DFT results

HfGeTi2O8 in P422, No. 89, at 5 GPa by PBE → change in volume -2.353 %
TaSi3C2Ge2 in P3m1, No. 156 by GFN1-xTB (tight binding) → bulk modulus 103 GPa